| Compound | Symmetry | System | Functional | Mean atomic volume [Å³/atom] |
|---|---|---|---|---|
| Ru₄IrNi | P3m1, #156 | - | HSE06 | 13.0 |
| ordered In₀.₆Al₀.₂Ga₀.₂P₀.₄As₀.₆ | Pm, #6 | uniaxial [001] strain of -2.4% | HSE06 | 24.7 |
| NbW2Al6 | C222 | - | PET-MAD-S 1.6 (machine-learned potential) | 15.6 |
| N | C2/m | at 1.5 GPa | HSE06+D3 | 17.4 |
| In₂BP₂As | Cm, #8 | - | HSE06 | 20.9 |
| La₄ZnAg₂Ga | R3m, #160 | ordering with R3m symmetry, 25% of pairs unlike | PBEsol | 25.9 |
| Hg2MgZnSe4 | Ama2 | - | HSE06 | 27.0 |
| Au₅Si₃ | P4/mmm, #123 | - | r2SCAN | 17.1 |
| TaPd₂In | P4/mmm, #123 | - | r2SCAN+SOC | 17.3 |
| Mn₂Hf₃Si₄ | C2/m, #12 | - | PET-OMAD-S (machine-learned potential) | 14.9 |
| BaPb3 | R-3m | -1.6% biaxial strain in the (0001) plane | optB88-vdW | 36.0 |
| ordered Mo₀.₅W₀.₅B₂ | R3m, #160 | - | PET-OMat-S (machine-learned potential) | 9.2 |